First-principles data

| Formula | Symmetry | Method | Result |
|---|---|---|---|
| orthorhombic Gd2NCl3 | Pbcn | r2SCAN | mean Bader basin volume (Gd) 16.6 Å³; mean Bader basin volume (N) 16.2 Å³; mean Bader basin volume (Cl) 28.6 Å³ |
| trigonal rubidium scandium chromium oxide RbScCr2O8 | P-3m1 | r2SCAN | mean Bader basin volume (Rb) 25.9 Å³; mean Bader basin volume (Sc) 8.4 Å³; mean Bader basin volume (Cr) 7.4 Å³; mean Bader basin volume (O) 18.0 Å³ |
| tetragonal palladium indium arsenide Pd8In2As | P4/mmm | r2SCAN | mean Bader basin volume (Pd) 16.7 Å³; mean Bader basin volume (In) 14.7 Å³; mean Bader basin volume (As) 14.2 Å³ |
| cubic NbVFe4 intermetallic | F-43m | r2SCAN | mean Bader basin volume (Nb) 14.7 Å³; mean Bader basin volume (V) 11.4 Å³; mean Bader basin volume (Fe) 13.0 Å³ |
| monoclinic C13H16N4O5 | Cc | r2SCAN+rVV10 | mean Bader basin volume (C) 8.3 Å³; mean Bader basin volume (H) 4.7 Å³; mean Bader basin volume (O) 16.9 Å³; mean Bader basin volume (N) 12.6 Å³ |
| monoclinic V2S3 (vanadium(III) sulfide) | P21/m | r2SCAN | mean Bader basin volume (V) 9.5 Å³; mean Bader basin volume (S) 22.4 Å³ |
| hexagonal Ca5FePb3 intermetallic | P63/mcm | r2SCAN | mean Bader basin volume (Ca) 15.9 Å³; mean Bader basin volume (Fe) 31.2 Å³; mean Bader basin volume (Pb) 51.1 Å³ |
| orthorhombic lithium zinc fluoride LiZn5F12 | Cmmm | r2SCAN | mean Bader basin volume (Li) 3.0 Å³; mean Bader basin volume (Zn) 8.2 Å³; mean Bader basin volume (F) 13.0 Å³ |
| monoclinic potassium cadmium iron bromide KCdFe2Br8 | C2/m | r2SCAN+U+rVV10 | mean Bader basin volume (K) 23.3 Å³; mean Bader basin volume (Cd) 17.0 Å³; mean Bader basin volume (Fe) 13.4 Å³; mean Bader basin volume (Br) 38.1 Å³ |
| monoclinic C10H10Cu2O12 | P21/c | r2SCAN+rVV10 | mean Bader basin volume (Cu) 10.6 Å³; mean Bader basin volume (H) 2.7 Å³; mean Bader basin volume (C) 7.6 Å³; mean Bader basin volume (O) 15.7 Å³ |
| Sc6Ir5Ge | Immm | r2SCAN | mean Bader basin volume (Sc) 9.7 Å³; mean Bader basin volume (Ir) 24.7 Å³; mean Bader basin volume (Ge) 21.4 Å³ |
| hexagonal scandium zirconium boride Sc2ZrB6 | P6/mmm | r2SCAN | mean Bader basin volume (Sc) 9.3 Å³; mean Bader basin volume (Zr) 12.1 Å³; mean Bader basin volume (B) 10.1 Å³ |
| Y3Sc2 | C2/c | r2SCAN | mean Bader basin volume (Y) 28.4 Å³; mean Bader basin volume (Sc) 32.2 Å³ |
| orthorhombic V2Ir5Pd intermetallic | Amm2 | r2SCAN | mean Bader basin volume (V) 8.6 Å³; mean Bader basin volume (Ir) 15.9 Å³; mean Bader basin volume (Pd) 14.0 Å³ |
| monoclinic Sc2OCl3 | C2/m | r2SCAN+rVV10 | mean Bader basin volume (Sc) 10.4 Å³; mean Bader basin volume (O) 12.9 Å³; mean Bader basin volume (Cl) 27.3 Å³ |
| orthorhombic langbeinite-type K2Cd2(SO4)3 | - | r2SCAN | mean Bader basin volume (K) 19.6 Å³; mean Bader basin volume (Cd) 14.4 Å³; mean Bader basin volume (S) 3.5 Å³; mean Bader basin volume (O) 15.7 Å³ |
| trigonal silver zinc indium fluoride AgZnInF6 | P-31c | r2SCAN | mean Bader basin volume (Ag) 20.5 Å³; mean Bader basin volume (Zn) 8.7 Å³; mean Bader basin volume (In) 11.5 Å³; mean Bader basin volume (F) 15.1 Å³ |
| VWMn4 | F-43m | r2SCAN | mean Bader basin volume (V) 10.6 Å³; mean Bader basin volume (W) 17.9 Å³; mean Bader basin volume (Mn) 11.9 Å³ |
| trigonal cesium lanthanum tin bromide CsLaSnBr6 | P312 | r2SCAN+rVV10 | mean Bader basin volume (Cs) 40.9 Å³; mean Bader basin volume (La) 22.0 Å³; mean Bader basin volume (Sn) 23.6 Å³; mean Bader basin volume (Br) 44.5 Å³ |
| tetragonal Nb2Rh2GaBi intermetallic | I-42d | r2SCAN | mean Bader basin volume (Nb) 15.7 Å³; mean Bader basin volume (Rh) 21.1 Å³; mean Bader basin volume (Ga) 16.6 Å³; mean Bader basin volume (Bi) 24.7 Å³ |
| orthorhombic barium calcium gold silicide BaCaAuSi3 | Fmmm | r2SCAN | mean Bader basin volume (Ba) 25.6 Å³; mean Bader basin volume (Ca) 15.5 Å³; mean Bader basin volume (Au) 31.3 Å³; mean Bader basin volume (Si) 23.8 Å³ |
| Y4PtZn | F-43m | r2SCAN | mean Bader basin volume (Y) 20.8 Å³; mean Bader basin volume (Pt) 36.4 Å³; mean Bader basin volume (Zn) 31.6 Å³ |
| orthorhombic strontium manganese hafnium nitride SrMnHf2N4 | Cmcm | r2SCAN | mean Bader basin volume (Sr) 16.1 Å³; mean Bader basin volume (Mn) 9.5 Å³; mean Bader basin volume (Hf) 11.0 Å³; mean Bader basin volume (N) 14.2 Å³ |
| Y8Sb4AsSe3 | R-3m | r2SCAN+rVV10 | mean Bader basin volume (Y) 16.4 Å³; mean Bader basin volume (Sb) 40.1 Å³; mean Bader basin volume (As) 34.9 Å³; mean Bader basin volume (Se) 33.3 Å³ |
| triclinic C4H8Cl2N8Zn | P-1 | r2SCAN+rVV10 | mean Bader basin volume (Zn) 11.7 Å³; mean Bader basin volume (C) 5.6 Å³; mean Bader basin volume (N) 17.3 Å³; mean Bader basin volume (H) 3.1 Å³; mean Bader basin volume (Cl) 33.2 Å³ |
| orthorhombic Ti2MoAu2 intermetallic | Cmmm | r2SCAN | mean Bader basin volume (Ti) 10.2 Å³; mean Bader basin volume (Mo) 20.1 Å³; mean Bader basin volume (Au) 22.8 Å³ |
| rhombohedral Pd3PtAl4 intermetallic | R3 | r2SCAN | mean Bader basin volume (Pd) 21.6 Å³; mean Bader basin volume (Pt) 26.2 Å³; mean Bader basin volume (Al) 6.1 Å³ |
| tetragonal ScHfZn2 intermetallic | P4/mmm | r2SCAN | mean Bader basin volume (Sc) 12.0 Å³; mean Bader basin volume (Hf) 17.2 Å³; mean Bader basin volume (Zn) 21.4 Å³ |
| rhombohedral rubidium yttrium selenide RbYSe2 | R-3m | r2SCAN+rVV10 | mean Bader basin volume (Rb) 28.0 Å³; mean Bader basin volume (Y) 15.4 Å³; mean Bader basin volume (Se) 38.6 Å³ |
| NbPd2Au | Pmmn | r2SCAN | mean Bader basin volume (Nb) 13.0 Å³; mean Bader basin volume (Pd) 16.2 Å³; mean Bader basin volume (Au) 18.4 Å³ |
| triclinic C17H11Cl2CuN3 | P-1 | r2SCAN+rVV10 | mean Bader basin volume (Cu) 10.8 Å³; mean Bader basin volume (C) 9.9 Å³; mean Bader basin volume (N) 12.4 Å³; mean Bader basin volume (H) 6.2 Å³; mean Bader basin volume (Cl) 33.3 Å³ |
| monoclinic potassium sodium plutonium bromide KNaPu2Br8 | P2/m | r2SCAN+U | mean Bader basin volume (K) 21.8 Å³; mean Bader basin volume (Na) 10.3 Å³; mean Bader basin volume (Pu) 22.0 Å³; mean Bader basin volume (Br) 44.0 Å³ |